Simulation summary

[r²SCAN molecular dynamics] WS2, recoiling W atom, 2H polytype, bonded to 6 S, 150-atom cell at 0 K, at r2SCAN+rVV10's lattice, kicked along [-0.32 1 -0.68 -0.47], 16° from pointing at a bonded neighbour, on a line that passes 0.7 Å from the S atom 2.3 Å ahead, one trajectory after a recoil of 18.8 eV: final N_vac(S) = 0.00, final N_vac(W) = 1, number of surviving interstitials, off-site atoms and antisites = 1, number of atoms that replaced another atom of the same element = 0.00, final distance of the primary recoil atom from its original lattice site = 3.0 angstrom